Calculated properties

r²SCAN run on CaNi2Ga9 (P6/mmm) (remark: metallic, and in good metals electrons carry most of the heat) finished: Pugh's ductility index (B/G) = 3.83, speed of sound (longitudinal) = 4.08 km/s, transverse sound velocity = 1.80 km/s, mean sound speed = 2.03 km/s, ΘD = 234 K, lower limit of lattice thermal conductivity = 0.64 W m⁻¹ K⁻¹
r2SCAN+U+rVV10 run on FeSn2(BO3)2 (C2/m) finished: Pugh's ductility index (B/G) = 1.89, speed of sound (longitudinal) = 3.63 km/s, transverse sound velocity = 2.02 km/s, mean sound speed = 2.25 km/s, ΘD = 286 K, lower limit of lattice thermal conductivity = 0.78 W m⁻¹ K⁻¹
r²SCAN run on CrAl3 (C2/m) (remark: metallic, and in good metals electrons carry most of the heat) finished: Pugh's ductility index (B/G) = 1.30, speed of sound (longitudinal) = 7.25 km/s, transverse sound velocity = 4.47 km/s, mean sound speed = 4.93 km/s, ΘD = 598 K, lower limit of lattice thermal conductivity = 1.5 W m⁻¹ K⁻¹
r2SCAN+rVV10 run on BiSb3Te6 (R3m) finished: Pugh's ductility index (B/G) = 1.54, speed of sound (longitudinal) = 2.92 km/s, transverse sound velocity = 1.72 km/s, mean sound speed = 1.91 km/s, ΘD = 177 K, lower limit of lattice thermal conductivity = 0.34 W m⁻¹ K⁻¹
r²SCAN run on Y2VO4(AsO4) (I-4m2) finished: Pugh's ductility index (B/G) = 2.48, speed of sound (longitudinal) = 6.88 km/s, transverse sound velocity = 3.52 km/s, mean sound speed = 3.95 km/s, ΘD = 497 K, lower limit of lattice thermal conductivity = 1.4 W m⁻¹ K⁻¹
r²SCAN run on Ca2Bi2O5 (P-1) finished: Pugh's ductility index (B/G) = 1.74, speed of sound (longitudinal) = 3.62 km/s, transverse sound velocity = 2.07 km/s, mean sound speed = 2.30 km/s, ΘD = 268 K, lower limit of lattice thermal conductivity = 0.66 W m⁻¹ K⁻¹
r2SCAN+rVV10 run on C12H10ClFN2O2 (P-1) finished: Pugh's ductility index (B/G) = 2.68, speed of sound (longitudinal) = 3.41 km/s, transverse sound velocity = 1.70 km/s, mean sound speed = 1.91 km/s, ΘD = 264 K, lower limit of lattice thermal conductivity = 0.82 W m⁻¹ K⁻¹
r²SCAN run on Hf2CTe (R3m) (remark: metallic, and in good metals electrons carry most of the heat) finished: Pugh's ductility index (B/G) = 1.39, speed of sound (longitudinal) = 5.01 km/s, transverse sound velocity = 3.04 km/s, mean sound speed = 3.35 km/s, ΘD = 384 K, lower limit of lattice thermal conductivity = 0.91 W m⁻¹ K⁻¹
r²SCAN run on Ba2LaF6 (Immm) finished: Pugh's ductility index (B/G) = 2.40, speed of sound (longitudinal) = 4.52 km/s, transverse sound velocity = 2.34 km/s, mean sound speed = 2.62 km/s, ΘD = 293 K, lower limit of lattice thermal conductivity = 0.73 W m⁻¹ K⁻¹
r²SCAN run on CoPt6Zn (P4/mmm) (remark: metallic, and in good metals electrons carry most of the heat) finished: Pugh's ductility index (B/G) = 2.93, speed of sound (longitudinal) = 4.37 km/s, transverse sound velocity = 2.12 km/s, mean sound speed = 2.38 km/s, ΘD = 290 K, lower limit of lattice thermal conductivity = 0.80 W m⁻¹ K⁻¹
r2SCAN+rVV10 run on TeS (P1) finished: Pugh's ductility index (B/G) = 1.80, speed of sound (longitudinal) = 2.79 km/s, transverse sound velocity = 1.57 km/s, mean sound speed = 1.75 km/s, ΘD = 170 K, lower limit of lattice thermal conductivity = 0.35 W m⁻¹ K⁻¹
r²SCAN run on TaNbW2 (P4/mmm) (remark: metallic, and in good metals electrons carry most of the heat) finished: Pugh's ductility index (B/G) = 3.40, speed of sound (longitudinal) = 4.68 km/s, transverse sound velocity = 2.15 km/s, mean sound speed = 2.43 km/s, ΘD = 282 K, lower limit of lattice thermal conductivity = 0.76 W m⁻¹ K⁻¹
r2SCAN+rVV10 run on SnBrCl (Pnma) finished: Pugh's ductility index (B/G) = 1.59, speed of sound (longitudinal) = 2.67 km/s, transverse sound velocity = 1.56 km/s, mean sound speed = 1.73 km/s, ΘD = 169 K, lower limit of lattice thermal conductivity = 0.35 W m⁻¹ K⁻¹
r2SCAN+rVV10 run on La9Sb5O5 (P4/n) (remark: metallic, and in good metals electrons carry most of the heat) finished: Pugh's ductility index (B/G) = 2.16, speed of sound (longitudinal) = 4.33 km/s, transverse sound velocity = 2.32 km/s, mean sound speed = 2.59 km/s, ΘD = 258 K, lower limit of lattice thermal conductivity = 0.56 W m⁻¹ K⁻¹
r²SCAN run on YMn5Al7 (Cm) (remark: metallic, and in good metals electrons carry most of the heat) finished: Pugh's ductility index (B/G) = 1.25, speed of sound (longitudinal) = 6.34 km/s, transverse sound velocity = 3.94 km/s, mean sound speed = 4.35 km/s, ΘD = 518 K, lower limit of lattice thermal conductivity = 1.3 W m⁻¹ K⁻¹
r2SCAN+U run on Sr2CoSnO6 (P4/mmm) (remark: metallic, and in good metals electrons carry most of the heat) finished: Pugh's ductility index (B/G) = 1.69, speed of sound (longitudinal) = 6.92 km/s, transverse sound velocity = 3.98 km/s, mean sound speed = 4.42 km/s, ΘD = 569 K, lower limit of lattice thermal conductivity = 1.5 W m⁻¹ K⁻¹
r²SCAN run on LiLaTh2N4 (Cmcm) finished: Pugh's ductility index (B/G) = 2.62, speed of sound (longitudinal) = 4.68 km/s, transverse sound velocity = 2.35 km/s, mean sound speed = 2.64 km/s, ΘD = 311 K, lower limit of lattice thermal conductivity = 0.82 W m⁻¹ K⁻¹
r²SCAN run on Rb2CrO4 (Pnma) finished: Pugh's ductility index (B/G) = 1.99, speed of sound (longitudinal) = 3.57 km/s, transverse sound velocity = 1.96 km/s, mean sound speed = 2.18 km/s, ΘD = 246 K, lower limit of lattice thermal conductivity = 0.60 W m⁻¹ K⁻¹
r²SCAN run on Y2Pd4Ga3Ge (P-4m2) (remark: metallic, and in good metals electrons carry most of the heat) finished: Pugh's ductility index (B/G) = 3.83, speed of sound (longitudinal) = 4.45 km/s, transverse sound velocity = 1.96 km/s, mean sound speed = 2.21 km/s, ΘD = 250 K, lower limit of lattice thermal conductivity = 0.67 W m⁻¹ K⁻¹
r²SCAN run on ScMg3 (P4/mmm) (remark: metallic, and in good metals electrons carry most of the heat) finished: Pugh's ductility index (B/G) = 1.87, speed of sound (longitudinal) = 5.93 km/s, transverse sound velocity = 3.31 km/s, mean sound speed = 3.69 km/s, ΘD = 386 K, lower limit of lattice thermal conductivity = 0.86 W m⁻¹ K⁻¹
r²SCAN run on Y3Ni2 (Cmmm) (remark: metallic, and in good metals electrons carry most of the heat) finished: Pugh's ductility index (B/G) = 3.10, speed of sound (longitudinal) = 4.08 km/s, transverse sound velocity = 1.94 km/s, mean sound speed = 2.18 km/s, ΘD = 229 K, lower limit of lattice thermal conductivity = 0.55 W m⁻¹ K⁻¹
r²SCAN run on Y3ScP4 (P2/c) (remark: metallic, and in good metals electrons carry most of the heat) finished: Pugh's ductility index (B/G) = 1.43, speed of sound (longitudinal) = 6.57 km/s, transverse sound velocity = 3.95 km/s, mean sound speed = 4.37 km/s, ΘD = 465 K, lower limit of lattice thermal conductivity = 1.0 W m⁻¹ K⁻¹
r²SCAN run on Pd8Si2As (C2/m) (remark: metallic, and in good metals electrons carry most of the heat) finished: Pugh's ductility index (B/G) = 4.14, speed of sound (longitudinal) = 4.72 km/s, transverse sound velocity = 2.02 km/s, mean sound speed = 2.28 km/s, ΘD = 277 K, lower limit of lattice thermal conductivity = 0.81 W m⁻¹ K⁻¹
r²SCAN run on Ta3Mo2Rh (Cmmm) (remark: metallic, and in good metals electrons carry most of the heat) finished: Pugh's ductility index (B/G) = 2.30, speed of sound (longitudinal) = 5.25 km/s, transverse sound velocity = 2.75 km/s, mean sound speed = 3.08 km/s, ΘD = 361 K, lower limit of lattice thermal conductivity = 0.93 W m⁻¹ K⁻¹